DFT results

* fluorine-assisted abstraction CH3CH2OH* + F* → CH3CH2O* + HF* on Ru(0001) precovered with 11.8 F per nm², slab area 1.02 × 10⁻¹⁴ cm² per cell: rev-vdW-DF2 length of the breaking O-H bond in the transition state 1.71 Å, d(H–F) at the transition state for the incipient bond 0.96 Å, TS imaginary mode frequency with a frozen slab (absolute value) 44 1/cm, net atomic Bader charges summed over the adsorbate in the transition state -0.24 e, zero-point energy correction to the forward activation energy -0.06 eV